Calculated properties

At the HISS level, Si on Zn's site near the interface of amorphous HfO2 on amorphous InGaZn4O7 (2.3 Å into the amorphous InGaZn4O7 from interface 1) (remark: one site in one model; shallow levels aren't counted) shows an only stable charge state within the gap of amorphous InGaZn4O7 of 2 e.

At the optB88-vdW//r2SCAN+rVV10 level, the reaction Ru(PhEt)(Et-chd) → Ru(PhEt)* + Et-chd (with further changes of bonds; Ru(PhEt)(Et-chd) = (1-ethyl-1,4-cyclohexadiene)(ethylbenzene)ruthenium) on amorphous SiO2 with 4.1×10¹⁴ OH/cm² (supercell area of 1.45 nm²) (remark: r2SCAN+rVV10 missed its lab check on barriers; a higher saddle may lie on the way; a lower path may exist; one patch of a glass that a learned potential made; other bonds change too; the adsorbed and transition states count from slightly different forms of the surface; the products lie above the transition state; the slab has a lower form) shows a ΔE‡ (from the adsorbed state) of 1.52 eV.

According to HSE06, the Ge-vacancy pair (Ge_{Ga}–V_{Ga}) in monoclinic Ga2O3 (most stable geometry for each charge state) (remark: the supercell may bias an open shell's anisotropy; not checked against measurements) has an algebraically smallest eigenvalue of Pij, the elastic dipole tensor, in the 0 charge state (positive if the crystal expands) of -18.5 eV, a second-largest principal component of the elastic dipole tensor for charge state 0 (positive if the defect expands the lattice) of -6.0 eV and a P1 in the 0 charge state (elastic dipole principal values ordered P1 ≥ P2 ≥ P3, positive for dilatation of the crystal) of 3.2 eV.

According to transition-state theory on optB88-vdW//r2SCAN+rVV10, the reaction MoOCl4 → MoOCl3* + Cl* at a full inhibitor layer of butanal (bound by butanal → C4H7O* + ½ H2; 5.6 per nm²), less one molecule per cell, on pristine (100) surface of TiN (10 Pa gas pressure, 1.78 nm² cell) (remark: not checked against measurements; from a constrained structure, not a true saddle; other bonds change too; with estimated vibrations) has a base-10 logarithm of the reverse rate coefficient in s⁻¹ at 400 °C of 12.0.